DFT results

At the DFT-r2SCAN level, a neutral copper-site vacancy in Cu₂ZnSnS₄ (CZTS) (P4̄2m, #111) (32-atom supercell, elemental reference states) shows a formation energy E_f of 0.8 eV.